First-principles data

transition-state theory on rev-vdW-DF2//r²SCAN+rVV10 (no better than guessing on published processes) run on bare W(110) versus amorphous Si3N4 with 4.3 NH2 and 4.3 NH per nm², initial uptake of MoCl5 after the inhibitor acetylacetone (enol) (100 Pa; a layer with a one-molecule gap in each cell wherever it stays), precursor at 10 Pa (remark: this method missed its lab check on sticking probabilities; first steps on ideal surfaces, not a film's selectivity; one patch of a glass that a learned potential made; the limits are for a further step that takes 1 s or no time; the slab has a lower form; this approach missed its lab check on selectivity; uptake on Si3N4 may be too high; uptake on W(110) may be too high) finished: lower bound on log10(r_uptake on W(110) / r_uptake on Si3N4) at 550 °C = 0.4, upper bound on log10 of the uptake-rate ratio, W(110) to Si3N4, at 550 °C = 1.4